Simulation summary

According to r²SCAN, Tl3RuBr2F6 (C2/m) has a closest Ru–F contact distance of 1.88 Å, a closest Tl–F contact distance of 2.89 Å and a closest Tl–Br contact distance of 3.15 Å.
According to r²SCAN, NaPtF6 (P312) has a closest Pt–F contact distance of 1.90 Å and a closest Na–F contact distance of 2.29 Å.
According to r²SCAN+rVV10, monoclinic C<sub>4</sub>H<sub>12</sub>Cl<sub>2</sub>PdS<sub>2</sub> (P2<sub>1</sub>/c, monoclinic) has a closest C–H contact distance of 1.09 Å, a closest C–S contact distance of 1.80 Å and a closest Pd–Cl contact distance of 2.31 Å.
According to r²SCAN+rVV10, tetragonal intermetallic BaSrMg<sub>2</sub>Bi<sub>4</sub> (I4mm, tetragonal) has a closest Mg–Bi contact distance of 2.95 Å, a minimum Bi–Bi interatomic distance of 3.28 Å, a closest Sr–Bi contact distance of 3.51 Å and a closest Ba–Bi contact distance of 3.64 Å.
At the r²SCAN level, Ti2AlB2 (P4/mbm) shows a minimum B–B interatomic distance of 1.74 Å, a closest Al–B contact distance of 2.34 Å and a closest Ti–B contact distance of 2.38 Å.
According to r²SCAN+rVV10, orthorhombic strontium tin selenide (SrSn<sub>2</sub>Se<sub>4</sub>) (I222, orthorhombic) has a closest Sn–Se contact distance of 2.55 Å and a closest Sr–Se contact distance of 3.15 Å.
At the r²SCAN level, rhombohedral cesium lead plutonium oxide (CsPb<sub>2</sub>PuO<sub>6</sub>) (R3, rhombohedral) shows a closest Pu–O contact distance of 2.01 Å, a closest Pb–O contact distance of 2.26 Å and a closest Cs–O contact distance of 2.98 Å.
At the r²SCAN level, orthorhombic intermetallic La<sub>2</sub>Pd<sub>5</sub>Ga<sub>5</sub> (Pmmm, orthorhombic) shows a closest Pd–Ga contact distance of 2.61 Å and a closest La–Pd contact distance of 2.96 Å.
According to r²SCAN+U, ZnNiAs2O7 (P21/c) has a closest As–O contact distance of 1.65 Å, a closest Ni–O contact distance of 1.97 Å and a closest Zn–O contact distance of 2.03 Å.
At the r²SCAN+U+rVV10 level, trigonal iron zirconium iodide (FeZrI<sub>6</sub>) (P-31m, trigonal) shows a closest Fe–I contact distance of 2.84 Å and a closest Zr–I contact distance of 2.86 Å.
According to r²SCAN, orthorhombic magnesium lead germanide (Mg<sub>6</sub>Pb<sub>2</sub>Ge) (Immm, orthorhombic) has a closest Mg–Ge contact distance of 2.78 Å and a closest Mg–Pb contact distance of 2.92 Å.
At the r²SCAN level, orthorhombic intermetallic SrYNi<sub>2</sub>In<sub>4</sub> (Amm2, orthorhombic) shows a closest Ni–In contact distance of 2.65 Å, a closest Y–Ni contact distance of 2.97 Å and a closest Sr–Ni contact distance of 2.98 Å.
At the r²SCAN level, cubic intermetallic TiNbVW (F-43m, cubic) shows a closest Nb–W contact distance of 2.76 Å, a closest Ti–Nb contact distance of 2.76 Å and a closest Ti–V contact distance of 2.76 Å.
According to r²SCAN, tetragonal intermetallic Ti<sub>5</sub>MnIr<sub>4</sub> (P4/mmm, tetragonal) has a closest Ti–Mn contact distance of 2.54 Å and a closest Ti–Ir contact distance of 2.66 Å.
At the r²SCAN level, rhombohedral potassium yttrium bismuth oxide (K<sub>4</sub>Y<sub>3</sub>BiO<sub>8</sub>) (R-3m, rhombohedral) shows a closest Y–O contact distance of 2.31 Å, a closest Bi–O contact distance of 2.40 Å and a closest K–O contact distance of 2.73 Å.
At the r²SCAN level, tetragonal calcium ruthenium zinc nitride (Ca<sub>2</sub>RuZnN) (P4/mmm, tetragonal) shows a closest Ru–N contact distance of 1.90 Å, a closest Ca–N contact distance of 2.48 Å and a closest Ca–Zn contact distance of 3.13 Å.